Compound  Space group  System  Theory  Remark  Result
MgNi2In  P4/mmm  Cu substituting for Mg, site fraction 1/8  optB88-vdW  doubtful: it includes the strain energy of another functional's geometry  substitutional energy 0.79 eV
Mn2CrCGe(100) surface  I4/mcm  d_slab = 10.4 Å  HSE03  doubtful  electron work function 3.57 eV
Be2GeSiAs2P2  P1  -  r2SCAN meta-GGA  -  average nearest-neighbor distance around As (CN = 4) 2.322 angstrom
HfZr3S7Se  P3m1  -  HSE06+D3(BJ)  -  calculated widest DOS gap near the Fermi level E_F 1.199 eV; calculated occupied-unoccupied gap 1.199 eV
LaYPS  R3m  neutral Y vacancy, 52-atom cell, from the pure elements  r²SCAN+SOC  doubtful: it includes the strain energy of another functional's geometry  formation enthalpy 3.82 eV
SrFeRhAs2(100) surface  I-4m2  d_slab = 7.9 Å  HSE06 hybrid DFT  -  electron work function 3.90 eV
Cs2NbCl4I2(100) surface  I4/mmm  d_slab = 3.9 Å  r²SCAN+SOC  -  electron work function 4.17 eV
Cs2LiIrBr6  P-3m1  Te substituting for Br, site fraction 1/18  HSE06 hybrid DFT  -  substitutional energy 2.08 eV